DFT results

Within rev-vdW-DF2, O2/Ru(10-15) (remark: this method missed its lab check on binding energies; some starts fell apart, so it may be short-lived) is found to have a harmonic free energy of adsorption at 10 Pa (200 °C) of -1.65 eV, a harmonic free energy of adsorption at 10 Pa (300 °C) of -1.41 eV and a harmonic free energy of adsorption at 10 Pa (400 °C) of -1.17 eV. adsorbed atomic Cl on Si-terminated TaSi2(10-12) was studied in rev-vdW-DF2 (remark: this method missed its lab check on binding energies), where its harmonic free energy of adsorption at 10 Pa (200 °C) equals -2.61 eV, its harmonic free energy of adsorption at 10 Pa (300 °C) equals -2.40 eV and its harmonic free energy of adsorption at 10 Pa (400 °C) equals -2.19 eV. CH3CHNCH3 adsorbed on Ru/Si-terminated CsCl-type RuSi(110) was studied in rev-vdW-DF2 (remark: this method missed its lab check on binding energies), where its harmonic free energy of adsorption at 10 Pa (200 °C) equals 0.18 eV, its harmonic free energy of adsorption at 10 Pa (300 °C) equals 0.42 eV and its harmonic free energy of adsorption at 10 Pa (400 °C) equals 0.67 eV. Al(N(CH3)2)2Cp adsorbed on the Al/Ir-terminated IrAl(110) surface was studied in rev-vdW-DF2 (remark: this method missed its lab check on binding energies), where its harmonic free energy of adsorption at 10 Pa (200 °C) equals -1.92 eV, its harmonic free energy of adsorption at 10 Pa (300 °C) equals -1.56 eV and its harmonic free energy of adsorption at 10 Pa (400 °C) equals -1.21 eV. AlH2Cp adsorbed on Al-terminated Al3Ti(110) was studied in r2SCAN+rVV10//rev-vdW-DF2 (remark: the same calculation in rev-vdW-DF2 missed its lab check on binding energies), where its harmonic free energy of adsorption at 10 Pa (200 °C) equals -1.06 eV, its harmonic free energy of adsorption at 10 Pa (300 °C) equals -0.78 eV and its harmonic free energy of adsorption at 10 Pa (400 °C) equals -0.50 eV. the Al(N(CH3)2)2Cl surface species on the Al-terminated (100) facet of RuAl was studied in rev-vdW-DF2 (remark: this method missed its lab check on binding energies), where its harmonic free energy of adsorption at 10 Pa (200 °C) equals -1.56 eV, its harmonic free energy of adsorption at 10 Pa (300 °C) equals -1.23 eV and its harmonic free energy of adsorption at 10 Pa (400 °C) equals -0.91 eV. Within rev-vdW-DF2, C2H2/MoSi2(10-11) (hexagonal phase, Si termination) (remark: this method missed its lab check on binding energies) is found to have a harmonic free energy of adsorption at 10 Pa (200 °C) of -1.43 eV, a harmonic free energy of adsorption at 10 Pa (300 °C) of -1.16 eV and a harmonic free energy of adsorption at 10 Pa (400 °C) of -0.90 eV. Within r2SCAN+rVV10//rev-vdW-DF2, AlH2(acac) adsorbed on Cu(111) (acac: acetylacetonate) (remark: the same calculation in rev-vdW-DF2 missed its lab check on binding energies; some starts fell apart, so it may be short-lived) is found to have a harmonic free energy of adsorption at 10 Pa (200 °C) of -0.57 eV, a harmonic free energy of adsorption at 10 Pa (300 °C) of -0.29 eV and a harmonic free energy of adsorption at 10 Pa (400 °C) of -0.02 eV. the CH2NH adsorbate on the Al/Ni-terminated NiAl(110) facet was studied in r2SCAN+rVV10//rev-vdW-DF2 (remark: the same calculation in rev-vdW-DF2 missed its lab check on binding energies), where its harmonic free energy of adsorption at 10 Pa (200 °C) equals -0.03 eV, its harmonic free energy of adsorption at 10 Pa (300 °C) equals 0.25 eV and its harmonic free energy of adsorption at 10 Pa (400 °C) equals 0.52 eV. Within RPBE//rev-vdW-DF2, AlCpI2 adsorbed on Al/Rh-terminated RhAl(110) (remark: the same calculation in rev-vdW-DF2 missed its lab check on binding energies; some starts fell apart, so it may be short-lived) is found to have a harmonic free energy of adsorption at 10 Pa (200 °C) of 0.52 eV, a harmonic free energy of adsorption at 10 Pa (300 °C) of 0.84 eV and a harmonic free energy of adsorption at 10 Pa (400 °C) of 1.15 eV. CH3NH2 adsorbed on RhSi(011) (MnP type, b < a < c setting) with Si termination was studied in rev-vdW-DF2 (remark: this method missed its lab check on binding energies), where its harmonic free energy of adsorption at 10 Pa (200 °C) equals -0.18 eV, its harmonic free energy of adsorption at 10 Pa (300 °C) equals 0.07 eV and its harmonic free energy of adsorption at 10 Pa (400 °C) equals 0.31 eV. HI adsorbed on Ni/Si-terminated NiSi(010) (axes b < a < c) was studied in optB88-vdW//rev-vdW-DF2 (remark: the same calculation in rev-vdW-DF2 missed its lab check on binding energies), where its harmonic free energy of adsorption at 10 Pa (200 °C) equals 0.62 eV, its harmonic free energy of adsorption at 10 Pa (300 °C) equals 0.84 eV and its harmonic free energy of adsorption at 10 Pa (400 °C) equals 1.04 eV. Within optB88-vdW//rev-vdW-DF2, adsorbed cyclo-C(CH2CH3)CH2CH2CH2CH on the (111) surface of rhodium (remark: the same calculation in rev-vdW-DF2 missed its lab check on binding energies) is found to have a harmonic free energy of adsorption at 10 Pa (200 °C) of -0.12 eV, a harmonic free energy of adsorption at 10 Pa (300 °C) of 0.16 eV and a harmonic free energy of adsorption at 10 Pa (400 °C) of 0.44 eV. Within optB88-vdW//rev-vdW-DF2, the CH3CCH adsorbate on the Hf/N-terminated HfN(100) facet (remark: the same calculation in rev-vdW-DF2 missed its lab check on binding energies; the program warned about an electronic state) is found to have a harmonic free energy of adsorption at 10 Pa (200 °C) of -0.62 eV, a harmonic free energy of adsorption at 10 Pa (300 °C) of -0.37 eV and a harmonic free energy of adsorption at 10 Pa (400 °C) of -0.12 eV. Within optB88-vdW//rev-vdW-DF2, the CH2NH adsorbate on a Si/Ti-terminated (131) slab of C54-type TiSi2 (bulk axes a < b < c) (remark: the same calculation in rev-vdW-DF2 missed its lab check on binding energies) is found to have a harmonic free energy of adsorption at 10 Pa (200 °C) of -0.85 eV, a harmonic free energy of adsorption at 10 Pa (300 °C) of -0.57 eV and a harmonic free energy of adsorption at 10 Pa (400 °C) of -0.30 eV. Within rev-vdW-DF2, CH4/Ir(211) (remark: this method missed its lab check on binding energies) is found to have a harmonic free energy of adsorption at 10 Pa (200 °C) of 0.68 eV, a harmonic free energy of adsorption at 10 Pa (300 °C) of 0.86 eV and a harmonic free energy of adsorption at 10 Pa (400 °C) of 1.04 eV. Within optB88-vdW//rev-vdW-DF2, chd adsorbed on Ni(111) (chd: 1,3-cyclohexadiene) (remark: the same calculation in rev-vdW-DF2 missed its lab check on binding energies) is found to have a harmonic free energy of adsorption at 10 Pa (200 °C) of -0.41 eV, a harmonic free energy of adsorption at 10 Pa (300 °C) of -0.13 eV and a harmonic free energy of adsorption at 10 Pa (400 °C) of 0.14 eV. adsorbed SiHCl3 on Si-terminated Mo5Si3(110) was studied in optB88-vdW//rev-vdW-DF2 (remark: the same calculation in rev-vdW-DF2 missed its lab check on binding energies), where its harmonic free energy of adsorption at 10 Pa (200 °C) equals 0.70 eV, its harmonic free energy of adsorption at 10 Pa (300 °C) equals 0.93 eV and its harmonic free energy of adsorption at 10 Pa (400 °C) equals 1.16 eV. Within rev-vdW-DF2, CH4/θ-CuAl2(001) (Al-terminated) (remark: this method missed its lab check on binding energies) is found to have a harmonic free energy of adsorption at 10 Pa (200 °C) of 0.66 eV, a harmonic free energy of adsorption at 10 Pa (300 °C) of 0.81 eV and a harmonic free energy of adsorption at 10 Pa (400 °C) of 0.95 eV. cyclic surface species [C(CH2CH3)(SiCl3)CHCHCHCH] on the Si termination of NiSi2(111) was studied in rev-vdW-DF2 (remark: this method missed its lab check on binding energies), where its harmonic free energy of adsorption at 10 Pa (200 °C) equals 0.56 eV, its harmonic free energy of adsorption at 10 Pa (300 °C) equals 0.87 eV and its harmonic free energy of adsorption at 10 Pa (400 °C) equals 1.17 eV. Within rev-vdW-DF2, adsorbed Al(CH3O)Cl2 on Al-terminated Al3Ta(110) (remark: this method missed its lab check on binding energies) is found to have a harmonic free energy of adsorption at 10 Pa (200 °C) of -1.45 eV, a harmonic free energy of adsorption at 10 Pa (300 °C) of -1.17 eV and a harmonic free energy of adsorption at 10 Pa (400 °C) of -0.90 eV. Within RPBE//rev-vdW-DF2, CH3Cl/ε-TaN(10-11) (N-terminated surface) (remark: the same calculation in rev-vdW-DF2 missed its lab check on binding energies) is found to have a harmonic free energy of adsorption at 10 Pa (200 °C) of 0.66 eV, a harmonic free energy of adsorption at 10 Pa (300 °C) of 0.88 eV and a harmonic free energy of adsorption at 10 Pa (400 °C) of 1.10 eV. Within optB88-vdW//rev-vdW-DF2, PH3 bound to the (001) face of β-Mo2N terminated by both molybdenum and nitrogen (remark: the same calculation in rev-vdW-DF2 missed its lab check on binding energies) is found to have a harmonic free energy of adsorption at 10 Pa (200 °C) of -0.12 eV, a harmonic free energy of adsorption at 10 Pa (300 °C) of 0.09 eV and a harmonic free energy of adsorption at 10 Pa (400 °C) of 0.31 eV. MoO2I2/Mo(110) was studied in RPBE//rev-vdW-DF2 (remark: the same calculation in rev-vdW-DF2 missed its lab check on binding energies), where its harmonic free energy of adsorption at 10 Pa (200 °C) equals -2.53 eV, its harmonic free energy of adsorption at 10 Pa (300 °C) equals -2.23 eV and its harmonic free energy of adsorption at 10 Pa (400 °C) equals -1.93 eV. Within optB88-vdW//rev-vdW-DF2, adsorbed HfI3 on the silicon-terminated (210) surface of HfSi (indexed with b < c < a) (remark: the same calculation in rev-vdW-DF2 missed its lab check on binding energies) is found to have a harmonic free energy of adsorption at 10 Pa (200 °C) of -2.94 eV, a harmonic free energy of adsorption at 10 Pa (300 °C) of -2.66 eV and a harmonic free energy of adsorption at 10 Pa (400 °C) of -2.37 eV. Within optB88-vdW//rev-vdW-DF2, C2H4 adsorbed on Si-terminated t-WSi2(112) (remark: the same calculation in rev-vdW-DF2 missed its lab check on binding energies) is found to have a harmonic free energy of adsorption at 10 Pa (200 °C) of -0.08 eV, a harmonic free energy of adsorption at 10 Pa (300 °C) of 0.18 eV and a harmonic free energy of adsorption at 10 Pa (400 °C) of 0.43 eV. Within r2SCAN+rVV10//rev-vdW-DF2, CH3OH adsorbed on N/Ti-terminated TiN(100) (remark: the same calculation in rev-vdW-DF2 missed its lab check on binding energies) is found to have a harmonic free energy of adsorption at 10 Pa (200 °C) of 0.37 eV, a harmonic free energy of adsorption at 10 Pa (300 °C) of 0.60 eV and a harmonic free energy of adsorption at 10 Pa (400 °C) of 0.84 eV. the ring species cyclo[CH(SiI3)CHCHCHCH] adsorbed on Si-terminated IrSi(011), axes ordered b < a < c was studied in rev-vdW-DF2 (remark: this method missed its lab check on binding energies), where its harmonic free energy of adsorption at 10 Pa (200 °C) equals -0.33 eV, its harmonic free energy of adsorption at 10 Pa (300 °C) equals 0.00 eV and its harmonic free energy of adsorption at 10 Pa (400 °C) equals 0.33 eV. Within optB88-vdW//rev-vdW-DF2, the HI adsorbate on the Al/Co-terminated CoAl(110) facet (remark: the same calculation in rev-vdW-DF2 missed its lab check on binding energies) is found to have a harmonic free energy of adsorption at 10 Pa (200 °C) of 0.44 eV, a harmonic free energy of adsorption at 10 Pa (300 °C) of 0.66 eV and a harmonic free energy of adsorption at 10 Pa (400 °C) of 0.87 eV. H2 adsorbed on Al/Sc-terminated Al3Sc(111) was studied in RPBE//rev-vdW-DF2 (remark: the same calculation in rev-vdW-DF2 missed its lab check on binding energies), where its harmonic free energy of adsorption at 10 Pa (200 °C) equals 0.85 eV, its harmonic free energy of adsorption at 10 Pa (300 °C) equals 1.03 eV and its harmonic free energy of adsorption at 10 Pa (400 °C) equals 1.21 eV. adsorbed SiH4 on Si-terminated Mo3Si(110) was studied in rev-vdW-DF2 (remark: this method missed its lab check on binding energies), where its harmonic free energy of adsorption at 10 Pa (200 °C) equals -0.20 eV, its harmonic free energy of adsorption at 10 Pa (300 °C) equals 0.05 eV and its harmonic free energy of adsorption at 10 Pa (400 °C) equals 0.29 eV. Within r2SCAN+rVV10//rev-vdW-DF2, adsorbed SiF2I2 on Si-terminated CoSi2(111) (remark: the same calculation in rev-vdW-DF2 missed its lab check on binding energies) is found to have a harmonic free energy of adsorption at 10 Pa (200 °C) of 0.82 eV, a harmonic free energy of adsorption at 10 Pa (300 °C) of 1.08 eV and a harmonic free energy of adsorption at 10 Pa (400 °C) of 1.34 eV.